First-principles data

According to ωB97M-V//ωB97X-D3(BJ), the gas-phase dissociative ionization e⁻ + BH2(NEt2) → BH(NEt2)⁺ + H + 2 e⁻ (remark: not checked against measurements) has a thermochemical threshold at 0 K of 10.49 eV.